DFT results

rhombohedral KTlInTiCl₆ (R3) | MACE-MPA-0 (machine-learned potential) | bulk modulus 18 GPa
rhombohedral Ti₃AlC (R3̄m), Cd on the Ti site, 1/21 substitution | HSE06 | density of states within about 0.4 eV of the Fermi level 0.445 states/eV per atom
monoclinic BaSeS (P2₁/m) | HSE06+D3 | volume 30.5 Å³ per atom
tetragonal Fe₄Rh₅Cu (P4/mmm) | r2SCAN | lattice constant a 3.003 Å | lattice constant c 14.73 Å | density 10.02 g/cm³ | mean distance to the nearest neighbour 2.559 Å | shortest distance between two atoms 2.523 Å
monoclinic SnPb₃Se₄ (Cm) | rev-vdW-DF2 | density 7.580 g/cm³ | mean distance to the nearest neighbour 3.021 Å | lattice constant a 8.692 Å | lattice constant b 8.697 Å | lattice constant c 12.99 Å | β of the conventional cell 109.5 °
orthorhombic TiMo₃(010) slab (Cmmm), 11.2 Å thick film | WC | density of states within about 0.2 eV of the Fermi level 1.072 states/eV per atom
cubic LaAuCu₄ (F4̄3m) | r2SCAN | density of states within about 0.4 eV of the Fermi level 0.452 states/eV per atom
tetragonal RuRhPt₂Al₄ (P4mm), neutral Pt vacancy (next to 8 Al, 5 Pt and 1 Ru), 32 atoms/cell | SCAN | density of states within about 0.4 eV of the Fermi level 0.286 states/eV per atom
Hf2Ta3VC6 (C2/m), (100) surface, 9.4 Å film | r2SCAN+SOC | work function 3.59 eV
rhombohedral MoB₂, In on the Mo site, dopant: In, 25% | LDA | density of states within about 0.4 eV of the Fermi level 0.282 states/eV per atom
rhombohedral PtNi₂Si₄(112̄0) slab (R3̄m), 5.5 Å thick film | r2SCAN | work function 4.98 eV
orthorhombic ordered Sc₂LiAl₀.₅Ga₁.₅ (Amm2) | r2SCAN | density of states within about 0.4 eV of the Fermi level 0.687 states/eV per atom | energy of mixing from Sc2LiGa2 and Sc2LiAl2 in the P4/mbm structure 0.942 meV/atom
orthorhombic ordered MnP₀.₅As₀.₅(010) slab (Pmn2₁), 10.6 Å thick film | LDA | work function 4.69 eV
rhombohedral La₈GeSe₄S₃ (R3̄m), neutral Se vacancy (site 1 of 2), 32 atoms/cell | r2SCAN+D3(BJ) | density of states within about 0.4 eV of the Fermi level 0.527 states/eV per atom
trigonal ordered InTe₀.₅Se₀.₅ (P3m1), neutral Se vacancy (site 1 of 2), 32-atom host supercell, chemical potentials taken from the elemental phases | PET-MAD-S 1.6+D3(BJ) (machine-learned potential) | formation energy 3.07 eV
rhombohedral Zr₆NbC₇ (R3̄m), neutral Zr vacancy (site 1 of 3), 42-atom host supercell, chemical potentials taken from the elemental phases | HSE06 (remark: doubtful: it includes the strain energy of another functional's geometry) | formation energy 10.45 eV